| formula | space group | system | functional | result |
|---|---|---|---|---|
| Ca3Au2Bi2 | Cmmm | (010) surface, ending in Ca over Au and, on the other side, ending in Bi over Ca | r²SCAN+rVV10 | surface energy averaged over both terminations 1.00 J m-2; mean surface stress (fxx + fyy)/2 (tension positive) -0.7 N/m |
| (0001)-oriented La8GeAs3Se4 surface | R-3m, rhombohedral | half a layer of Se termination above 4 La | r²SCAN+rVV10 | surface energy averaged over both terminations 1.24 J m-2; mean surface stress (fxx + fyy)/2 (tension positive) 0.0 N/m |
| (0001)-oriented Ni3SrGe2 surface | P63/mmc, hexagonal | Sr termination above Ge and, on the other side, Ge termination above Ni | r2SCAN meta-GGA | surface energy averaged over both terminations 1.25 J m-2; mean surface stress (fxx + fyy)/2 (tension positive) 0.7 N/m |
| (001)-oriented Al4Ba surface | I4/mmm, tetragonal | Ba termination above Al and, on the other side, Al termination above 2 Al | r2SCAN meta-GGA | surface energy averaged over both terminations 1.07 J m-2; mean surface stress (fxx + fyy)/2 (tension positive) 0.5 N/m |
| (012)-oriented ordered Hf0.75Ti0.25Si surface | Pm, monoclinic | Si termination above Si and HfTi and, on the other side, 2 Si termination above 2 Hf | r2SCAN meta-GGA | surface energy averaged over both terminations 1.58 J m-2; mean surface stress (fxx + fyy)/2 (tension positive) 2.1 N/m |
| (0001)-oriented Hf4CaS8 surface | R-3m, rhombohedral | 4 S termination above 4 Hf and, on the other side, Ca termination above 4 S | r2SCAN meta-GGA | surface energy averaged over both terminations 0.43 J m-2; mean surface stress (fxx + fyy)/2 (tension positive) -0.2 N/m |
| (0001)-oriented Sn3La5C surface | P63/mcm, hexagonal | La3Sn3 termination above La2C and, on the other side, La2C termination above La3Sn3 | r2SCAN meta-GGA | surface energy averaged over both terminations 0.73 J m-2; mean surface stress (fxx + fyy)/2 (tension positive) -0.5 N/m |
| La3SnO3 | C2/m | (001) surface, ending in La over O and, on the other side, ending in O over La | r2SCAN meta-GGA | surface energy averaged over both terminations 0.96 J m-2; mean surface stress (fxx + fyy)/2 (tension positive) -1.0 N/m |
| WMo3Se4S4 | P3m1 | (0001) surface, ending in Se over Mo, Se, Se, Mo, Se, S and W and, on the other side, ending in S over Mo, S and S | r²SCAN+rVV10 | surface energy averaged over both terminations 0.20 J m-2; cleavage energy Ecl 24.9 meV/Å^2; mean surface stress (fxx + fyy)/2 (tension positive) 0.0 N/m |
| (100)-oriented SnLa3 surface | Pm-3m, cubic | 2 La termination above LaSn and, on the other side, LaSn termination above 2 La | r2SCAN meta-GGA | surface energy averaged over both terminations 0.79 J m-2; mean surface stress (fxx + fyy)/2 (tension positive) 1.4 N/m |
| (102)-oriented kesterite-type ZnCu2GeSe4 surface | - | ZnCu2GeSe4 termination above ZnCu2GeSe4 | r2SCAN meta-GGA | surface energy averaged over both terminations 0.51 J m-2; mean surface stress (fxx + fyy)/2 (tension positive) 0.5 N/m |
| (101)-oriented WVTa surface | Imma, orthorhombic | Ta termination above V and, on the other side, VW2 termination above Ta | r2SCAN meta-GGA | surface energy averaged over both terminations 3.59 J m-2; mean surface stress (fxx + fyy)/2 (tension positive) 3.3 N/m |